DFT results

Crystal	Space group	Case	Method	Result
Ba2CaBi2	Cmc21	C on Bi's site, site 4a at 0 0.18 0.74	r²SCAN+rVV10 with HSE06 band edges	unpaired electrons (charge 0) 1; unpaired electrons (charge -1) 0.00
ordered MgTe0.75S0.25	Pmn2_1	Vac(Te) defect, site 2a: 0 0.16 0.61	hybrid DFT (HSE06)	transition level above valence band (+2/0) 1.98 eV; transition level below conduction band (+2/0) 1.35 eV; transition level above valence band (0/-1) 2.99 eV; transition level below conduction band (0/-1) 0.35 eV